Computed values

## 4H-SiC [P6_3mc], pair made of N at the C position and O at the C position, h and k C sites, moment 0 μB for q = +1 and 1 μB for q = 0, metastable structure for q = +1
HSE06 results
remark: one charge is never the lowest (negative U)
total mass-weighted distortion ΔQ (+1/0): 2.93 amu^½ Å
peak atomic displacement for the +1/0 charge-state pair: 0.59 Å

## baddeleyite-type HfO2, pair made of Sn at the Hf position and the H interstitial, spin magnetic moments of 1 and 0 μB in charge states 0 and -1, respectively, metastable in charge state 0
HSE06 results
remark: one charge is never the lowest (negative U); it has rearranged away from the named sites
total mass-weighted distortion ΔQ (0/-1): 3.60 amu^½ Å
peak atomic displacement for the 0/-1 charge-state pair: 0.62 Å

## diamond cubic Si, pair made of an As substitutional and an As substitutional, total magnetic moment 1 μB for q = +1 and 0 μB for q = 0
HISS results
remark: it has rearranged away from the named sites; the pair isn't bound at some charges
total mass-weighted distortion ΔQ (+1/0): 7.69 amu^½ Å
peak atomic displacement for the +1/0 charge-state pair: 0.84 Å